Computed values

Calculations on Sc3RuGa3 [C2/m] with r2SCAN yield a states at the Fermi level per eV per atom of its element (Sc 3d) of 0.78, a states at the Fermi level per eV per atom of its element (Ru 4d) of 0.54, a states at the Fermi level per eV per atom of its element (Ga 4s) of 0.022 and a states at the Fermi level per eV per atom of its element (Ga 4p) of 0.31.

Calculations on Zn11AlSn [C2/m] with r2SCAN yield a states at the Fermi level per eV per atom of its element (Zn 3d) of 0.007, a states at the Fermi level per eV per atom of its element (Al 3p) of 0.31, a states at the Fermi level per eV per atom of its element (Sn 5s) of 0.029 and a states at the Fermi level per eV per atom of its element (Sn 5p) of 0.29.

Calculations on Zr4TcZn3 [P4/mmm] with r2SCAN yield a states at the Fermi level per eV per atom of its element (Zr 4d) of 0.60, a states at the Fermi level per eV per atom of its element (Tc 4d) of 0.29 and a states at the Fermi level per eV per atom of its element (Zn 3d) of 0.010.

With r2SCAN+rVV10, we obtain for CaMo6Te8 [R-3] a states at the Fermi level per eV per atom of its element (Ca 3d) of 0.11, a states at the Fermi level per eV per atom of its element (Mo 4d) of 0.63, a states at the Fermi level per eV per atom of its element (Te 5s) of 0.011 and a states at the Fermi level per eV per atom of its element (Te 5p) of 0.33.

With r2SCAN, we obtain for NdPtGa [Pnma] a states at the Fermi level per eV per atom of its element (Nd 5d) of 0.62, a states at the Fermi level per eV per atom of its element (Pt 5d) of 0.20, a states at the Fermi level per eV per atom of its element (Ga 4s) of 0.043 and a states at the Fermi level per eV per atom of its element (Ga 4p) of 0.58.

Calculations on Mn2Co6C [Fm-3m] with r2SCAN yield a states at the Fermi level per eV per atom of its element (Mn 3d) of 0.62, a states at the Fermi level per eV per atom of its element (Co 3d) of 1.32 and a states at the Fermi level per eV per atom of its element (C 2p) of 0.22.

With r2SCAN, we obtain for Sr2Ir2In3Sn [Cm] a states at the Fermi level per eV per atom of its element (Sr 4d) of 0.30, a states at the Fermi level per eV per atom of its element (Ir 5d) of 0.48, a states at the Fermi level per eV per atom of its element (In 5s) of 0.049, a states at the Fermi level per eV per atom of its element (In 5p) of 0.39, a states at the Fermi level per eV per atom of its element (Sn 5s) of 0.037 and a states at the Fermi level per eV per atom of its element (Sn 5p) of 0.40.

With r2SCAN+rVV10, we obtain for ZnGaSnSb3 [Imm2] a states at the Fermi level per eV per atom of its element (Zn 3d) of 0.00, a states at the Fermi level per eV per atom of its element (Ga 4s) of 0.00, a states at the Fermi level per eV per atom of its element (Ga 4p) of 0.001, a states at the Fermi level per eV per atom of its element (Sn 5s) of 0.001, a states at the Fermi level per eV per atom of its element (Sn 5p) of 0.001 and a states at the Fermi level per eV per atom of its element (Sb 5s) of 0.00.

With r2SCAN, we obtain for Ca2GaRhO6 [P2_1/c] a states at the Fermi level per eV per atom of its element (Ca 3d) of 0.039, a states at the Fermi level per eV per atom of its element (Ga 4s) of 0.011, a states at the Fermi level per eV per atom of its element (Ga 4p) of 0.033, a states at the Fermi level per eV per atom of its element (Rh 4d) of 1.73 and a states at the Fermi level per eV per atom of its element (O 2p) of 0.25.

Calculations on Sc2CO [C2/c] with r2SCAN yield a states at the Fermi level per eV per atom of its element (Sc 3d) of 0.032, a states at the Fermi level per eV per atom of its element (C 2p) of 0.032 and a states at the Fermi level per eV per atom of its element (O 2p) of 0.006.

Calculations on Sc9Mg5Ni4 [P4/mmm] with r2SCAN yield a states at the Fermi level per eV per atom of its element (Sc 3d) of 0.97 and a states at the Fermi level per eV per atom of its element (Ni 3d) of 0.22.

Calculations on NbAu8Al2 [C2/m] with r2SCAN yield a states at the Fermi level per eV per atom of its element (Nb 4d) of 1.40, a states at the Fermi level per eV per atom of its element (Au 5d) of 0.10 and a states at the Fermi level per eV per atom of its element (Al 3p) of 0.32.

Calculations on TiTa2O6 [C2/m] with r2SCAN+U yield a states at the Fermi level per eV per atom of its element (Ti 3d) of 0.52, a states at the Fermi level per eV per atom of its element (Ta 5d) of 0.74 and a states at the Fermi level per eV per atom of its element (O 2p) of 0.032.

Calculations on β1-NiZn [P4/mmm] with r2SCAN yield a states at the Fermi level per eV per atom of its element (Ni 3d) of 0.30 and a states at the Fermi level per eV per atom of its element (Zn 3d) of 0.010.

Calculations on LaAg12 [I4/mmm] with r2SCAN yield a states at the Fermi level per eV per atom of its element (La 5d) of 1.00, a states at the Fermi level per eV per atom of its element (La 4f) of 0.11 and a states at the Fermi level per eV per atom of its element (Ag 4d) of 0.038.

Calculations on BaCa11 [P6/mmm] with r2SCAN yield a states at the Fermi level per eV per atom of its element (Ba 5d) of 1.09 and a states at the Fermi level per eV per atom of its element (Ca 3d) of 0.78.

With r2SCAN+U, we obtain for BaSr7Cu4Co4O24 [Cm] a states at the Fermi level per eV per atom of its element (Ba 5d) of 0.027, a states at the Fermi level per eV per atom of its element (Sr 4d) of 0.026, a states at the Fermi level per eV per atom of its element (Cu 3d) of 0.38, a states at the Fermi level per eV per atom of its element (Co 3d) of 0.25 and a states at the Fermi level per eV per atom of its element (O 2p) of 0.65.

With r2SCAN, we obtain for Ti4CuAu [P4/mmm] a states at the Fermi level per eV per atom of its element (Ti 3d) of 0.47, a states at the Fermi level per eV per atom of its element (Cu 3d) of 0.074 and a states at the Fermi level per eV per atom of its element (Au 5d) of 0.068.

With r2SCAN, we obtain for Ag4Ga [Fdd2] a states at the Fermi level per eV per atom of its element (Ag 4d) of 0.043, a states at the Fermi level per eV per atom of its element (Ga 4s) of 0.083 and a states at the Fermi level per eV per atom of its element (Ga 4p) of 0.50.

Calculations on FeIr4Ga3 [P4/mmm] with r2SCAN yield a states at the Fermi level per eV per atom of its element (Fe 3d) of 1.17, a states at the Fermi level per eV per atom of its element (Ir 5d) of 0.53, a states at the Fermi level per eV per atom of its element (Ga 4s) of 0.016 and a states at the Fermi level per eV per atom of its element (Ga 4p) of 0.097.

With r2SCAN, we obtain for SnNb3S6 [P6322] a states at the Fermi level per eV per atom of its element (Sn 5s) of 0.028, a states at the Fermi level per eV per atom of its element (Sn 5p) of 0.074, a states at the Fermi level per eV per atom of its element (Nb 4d) of 0.74 and a states at the Fermi level per eV per atom of its element (S 3p) of 0.081.

With r2SCAN, we obtain for CoNi2 [I4/mmm] a states at the Fermi level per eV per atom of its element (Co 3d) of 0.77 and a states at the Fermi level per eV per atom of its element (Ni 3d) of 0.61.

With r2SCAN, we obtain for Y2AuSn3 [Fmmm] a states at the Fermi level per eV per atom of its element (Y 4d) of 0.65, a states at the Fermi level per eV per atom of its element (Au 5d) of 0.069, a states at the Fermi level per eV per atom of its element (Sn 5s) of 0.069 and a states at the Fermi level per eV per atom of its element (Sn 5p) of 0.23.

With r2SCAN, we obtain for HfTiN2 [R-3m] a states at the Fermi level per eV per atom of its element (Hf 5d) of 0.31, a states at the Fermi level per eV per atom of its element (Ti 3d) of 1.00 and a states at the Fermi level per eV per atom of its element (N 2p) of 0.10.

With r2SCAN, we obtain for CeHf3N4 [R-3m] a states at the Fermi level per eV per atom of its element (Ce 5d) of 0.46, a states at the Fermi level per eV per atom of its element (Ce 4f) of 1.24, a states at the Fermi level per eV per atom of its element (Hf 5d) of 0.33 and a states at the Fermi level per eV per atom of its element (N 2p) of 0.068.

With r2SCAN, we obtain for ScMgAg [Pnma] a states at the Fermi level per eV per atom of its element (Sc 3d) of 1.44 and a states at the Fermi level per eV per atom of its element (Ag 4d) of 0.050.

Calculations on Zr5Ir3 [P63/mcm] with r2SCAN yield a states at the Fermi level per eV per atom of its element (Zr 4d) of 0.94 and a states at the Fermi level per eV per atom of its element (Ir 5d) of 0.23.

With r2SCAN, we obtain for La5Si3C [P6_3/mcm] a states at the Fermi level per eV per atom of its element (La 5d) of 0.66, a states at the Fermi level per eV per atom of its element (La 4f) of 0.11, a states at the Fermi level per eV per atom of its element (Si 3p) of 1.13 and a states at the Fermi level per eV per atom of its element (C 2p) of 0.88.

Calculations on Ca2LaMgN [P4/mmm] with r2SCAN+rVV10 yield a states at the Fermi level per eV per atom of its element (Ca 3d) of 0.28, a states at the Fermi level per eV per atom of its element (La 5d) of 0.83, a states at the Fermi level per eV per atom of its element (La 4f) of 0.039 and a states at the Fermi level per eV per atom of its element (N 2p) of 0.029.

Calculations on MgHfPd2Ga2 [P-3m1] with r2SCAN yield a states at the Fermi level per eV per atom of its element (Hf 5d) of 1.05, a states at the Fermi level per eV per atom of its element (Pd 4d) of 0.27, a states at the Fermi level per eV per atom of its element (Ga 4s) of 0.030 and a states at the Fermi level per eV per atom of its element (Ga 4p) of 0.45.

Calculations on Sc4GaSe2S [P2/m] with r2SCAN yield a states at the Fermi level per eV per atom of its element (Sc 3d) of 0.64, a states at the Fermi level per eV per atom of its element (Ga 4s) of 0.003, a states at the Fermi level per eV per atom of its element (Ga 4p) of 0.32, a states at the Fermi level per eV per atom of its element (Se 4p) of 0.067 and a states at the Fermi level per eV per atom of its element (S 3p) of 0.041.

Calculations on Ti3NbC2 [R-3m] with r2SCAN yield a states at the Fermi level per eV per atom of its element (Ti 3d) of 1.05, a states at the Fermi level per eV per atom of its element (Nb 4d) of 0.75 and a states at the Fermi level per eV per atom of its element (C 2p) of 0.091.